Q: What does DFT-PBEsol give for SnInCdAu$_2$ [P$\bar{6}$m2]?
A: The formation energy is -0.19 eV per atom.

Task: estimate the RPBE result for Cs2Sr8Si3S5 [Fmm2] (remark: doubtful: it includes the strain energy of another functional's geometry).
Answer: formation energy -0.88 eV per atom

Task: estimate the DFT-PBE result for Sn$_2$AlPtLa$_2$ [Imm2].
Answer: formation energy -0.79 eV per atom

Task: estimate the DFT-PBE result for WNb$_3$ZrC$_5$ [R3m].
Answer: formation energy -0.53 eV per atom

Q: What does DFT-PBE give for Ag$_2$As$_2$S$_3$TeSe$_2$ [Cm]?
A: The formation energy is 0.01 eV per atom.

Task: estimate the DFT-PBEsol result for AgCoGe$_2$ [Pmn2$_1$].
Answer: formation energy 0.02 eV per atom

Task: estimate the PBE+U result for CoCr$_3$Li$_4$O$_8$ [P2].
Answer: formation energy -2.25 eV per atom

Q: What does PET-OMat-S (machine-learned potential) give for InScLi$_2$I$_6$ [Fm$\bar{3}$m]?
A: The formation energy is -0.89 eV per atom.